First-principles data

BaAmO3 in Imma / r²SCAN / heat of formation -3.1 eV atom⁻¹ [lab value: BaAmO3 (Pm-3m): formation enthalpy = -1544.6 kJ/mol (298.15 K)]
C15H17ClCuN2O2 in #2 / r2SCAN+rVV10 / heat of formation -0.2 eV atom⁻¹
La6Au5Sn in #65 / r²SCAN / heat of formation -0.8 eV atom⁻¹
C6H20N6O8Pt in P-1 / r2SCAN+rVV10 / heat of formation -0.3 eV atom⁻¹